Task: estimate the r2SCAN, with faces that a learned potential relaxed and DFT didn't result for Sc$_{2}$O$_{2}$Te (I4/mmm, No. 139) (face: (0 0 1)).
Answer: E$_{f}$ (5 nm NP, from slabs relaxed by MLIP, not DFT) -2.889 eV per atom

Task: estimate the HSE06 result for Hf3SnO8 (I-42m).
Answer: calculated E$_{g}$ (direct) 5.61 eV

Task: estimate the r2SCAN result for CuGaSnSe$_{4}$ (I$\bar{4}$, No. 82).
Answer: optical dielectric constant calculated with r2SCAN 9.01

Q: What does DD-r2SCANH with spin-orbit coupling give for Y3CuGeSe7 (P63)?
A: The calculated electronic band gap is 2.1 eV.